compound	symmetry	system	method	result
Mn3Ge	Fm-3m	-	MACE-MPA-0 (machine-learned potential)	mean atomic volume 12 Å^3/atom
Te2As2Se	-	2D slab	LAK	ionisation energy 4.9 eV